First-principles data

Al2PAs (space group P-1)
functional: HISS+SOC
average DOS within approximately ±0.4 eV of the Fermi level: 0.126 states/eV per atom

Ca2Mg3Pd (space group R-3m), Zn-on-Mg substitution (ZnMg), dopant: Zn, 8.33%
functional: MS-B86bl
average DOS within approximately ±0.4 eV of the Fermi level: 0.599 states/eV per atom

Ti5In3 (space group P63/mcm), Cd-on-In substitution (CdIn), 1 out of 12
functional: r²SCAN
average DOS within approximately ±0.4 eV of the Fermi level: 1.132 states/eV per atom

Au13Cu3 (space group Amm2), neutral Au monovacancy (VAu) (site 5 of 7), cell size N_atoms = 32
functional: optB88-vdW
average DOS within approximately ±0.4 eV of the Fermi level: 0.287 states/eV per atom

TaW3S2Se6 (space group P-6m2), Sb-on-Se substitution (SbSe) (site 2 of 3), dopant: Sb, 16.7%
functional: rVV10
average DOS within approximately ±0.4 eV of the Fermi level: 0.383 states/eV per atom

Pd4In3Al (space group R3)
functional: SG4
average DOS within approximately ±0.4 eV of the Fermi level: 0.307 states/eV per atom

Mg3AgIn (space group Pm-3m), neutral Ag-on-In antisite, 30-atom cell
functional: TM
average DOS within approximately ±0.4 eV of the Fermi level: 0.333 states/eV per atom

W3MoSi8 (space group P4/mmm), neutral W monovacancy (VW) (site 1 of 2), cell size N_atoms = 48
functional: PBEsol
average DOS within approximately ±0.4 eV of the Fermi level: 0.173 states/eV per atom

NbPtB (space group Cmcm), neutral B vacancy, 30-atom cell
functional: HSEsol
average DOS within approximately ±0.4 eV of the Fermi level: 0.339 states/eV per atom

CoNi3Cu2Al6 (space group Amm2), neutral Al-on-Ni antisite (site 1 of 3), 24-atom cell
functional: BLYP
average DOS within approximately ±0.4 eV of the Fermi level: 0.312 states/eV per atom
spin polarisation of the electronic states near the Fermi level: -1.48 %
total spin magnetic moment of the cell: 0.226 μB
maximum site-projected spin moment: 0.122 μB

NaCl-type YSe, Te-on-Se substitution (TeSe), 1 out of 27
functional: r²SCAN
average DOS within approximately ±0.4 eV of the Fermi level: 0.457 states/eV per atom

AuAgCu2 (space group P4/mmm), neutral Au monovacancy (VAu), cell size N_atoms = 32
functional: TM
average DOS within approximately ±0.4 eV of the Fermi level: 0.294 states/eV per atom

HfZrBi (space group Pnma)
functional: r2SCAN+SOC
average DOS within approximately ±0.4 eV of the Fermi level: 0.705 states/eV per atom

CoAl2F9 (space group P-3m1), neutral F vacancy (next to 1 Al and 1 Co), 36-atom cell
functional: r²SCAN
average DOS within approximately ±0.4 eV of the Fermi level: 0.134 states/eV per atom
spin polarisation of the electronic states near the Fermi level: -100 %
total spin magnetic moment of the cell: 11 μB
maximum site-projected spin moment: 3.139 μB

TaNb2WS8 (space group Pmm2)
functional: rev-vdW-DF2
average DOS within approximately ±0.4 eV of the Fermi level: 0.562 states/eV per atom

ZrZnInAl (space group Pmmm), Ag-on-In substitution (AgIn), 1 out of 8
functional: PBEsol
average DOS within approximately ±0.4 eV of the Fermi level: 0.286 states/eV per atom

Zr3Pd12In (space group P4/mmm)
functional: r²SCAN
average DOS within approximately ±0.4 eV of the Fermi level: 0.154 states/eV per atom

Ca6GaAu7 (space group P1), dopants on mutually distant sites
functional: HSE06
average DOS within approximately ±0.4 eV of the Fermi level: 0.401 states/eV per atom

TiCu2Al (space group Fm-3m)
functional: PBEsol
average DOS within approximately ±0.4 eV of the Fermi level: 0.473 states/eV per atom

IrRh2NiAl4 (space group R-3m), neutral Ir vacancy, 32-atom cell
functional: LDA
average DOS within approximately ±0.4 eV of the Fermi level: 0.423 states/eV per atom

WFePd6 (space group P4/mmm), Cu substituting for Fe, 1 in 4
functional: HSE06
remark: doubtful: the cells may be in different spin or electronic states, so their differences needn't come from the stated change
average DOS within approximately ±0.4 eV of the Fermi level: 0.280 states/eV per atom
spin polarisation of the electronic states near the Fermi level: 9.17 %

LaMoO4 (space group C2/c), Cl substituting for O (4-fold site), 1 in 16
functional: r²SCAN
average DOS within approximately ±0.4 eV of the Fermi level: 0.169 states/eV per atom
spin polarisation of the electronic states near the Fermi level: 94.49 %
total spin magnetic moment of the cell: 5 μB
maximum site-projected spin moment: 0.975 μB

Y3Ir2In4 (space group P-6), neutral Y monovacancy (VY), cell size N_atoms = 27
functional: PBEsol
average DOS within approximately ±0.4 eV of the Fermi level: 0.622 states/eV per atom

HfFe2Al (space group Immm)
functional: optB88-vdW
average DOS within approximately ±0.4 eV of the Fermi level: 1.065 states/eV per atom
spin polarisation of the electronic states near the Fermi level: -42.07 %
maximum site-projected spin moment: 0.459 μB

HfPd6Ag (space group P4/mmm)
functional: r2SCAN+SOC
average DOS within approximately ±0.4 eV of the Fermi level: 0.739 states/eV per atom

γ-Nb4N3 (space group I4/mmm), Ce substituting for Nb (4-fold site), 25% Ce
functional: LDA
average DOS within approximately ±0.4 eV of the Fermi level: 0.871 states/eV per atom

Ir5In3 (space group Cmmm)
functional: PBEsol
average DOS within approximately ±0.4 eV of the Fermi level: 0.909 states/eV per atom

MnB2 (space group P6/mmm), Br-on-B substitution (BrB), 1 out of 16
functional: MGGAC
average DOS within approximately ±0.4 eV of the Fermi level: 0.268 states/eV per atom
spin polarisation of the electronic states near the Fermi level: -1.20 %
total spin magnetic moment of the cell: 0.284 μB
maximum site-projected spin moment: 3.557 μB

Sc2AlN (space group P63/mmc)
functional: WC
average DOS within approximately ±0.4 eV of the Fermi level: 0.581 states/eV per atom

Hf6VCN6 (space group I4/mmm), F-on-N substitution (F_N) (site 1 of 3), dopant: F, 16.7%
functional: rVV10+U
average DOS within approximately ±0.4 eV of the Fermi level: 0.349 states/eV per atom

InB4P5 (space group Cm), neutral In-on-P antisite (next to 3 B), 30-atom cell
functional: r²SCAN
average DOS within approximately ±0.4 eV of the Fermi level: 0.114 states/eV per atom

InSb-IV (space group Cmcm), Mn-on-In substitution (MnIn) (site 2 of 2), 1 out of 12
functional: r²SCAN
remark: doubtful: the cells may differ in a second way, such as a distortion that only some of them made, so their differences needn't come from the stated change
average DOS within approximately ±0.4 eV of the Fermi level: 0.351 states/eV per atom